Calculated properties

We ran DFT-PBEsol on magnesium cadmium palladium silicide (Mg3CdPd6Si2) (#160) and found that its electronic DOS in a window of about ±0.4 eV centered on the Fermi energy is 0.270 states/eV per atom, its polycrystalline shear modulus in the Voigt-Reuss-Hill approximation is 60.02 GPa, its Young's modulus E in the Hill approximation is 157.2 GPa, its maximum phonon frequency at Γ (simulation cell) is 430.6 1/cm, its isotropic Poisson ratio (VRH) is 0.309 and its polycrystalline longitudinal elastic wave velocity v_l is 5.314 km/s.

When Ta4Nb3 (P6/mmm) is calculated with PET-OMat-S (machine-learned potential), the E_f is 0.13 eV/atom.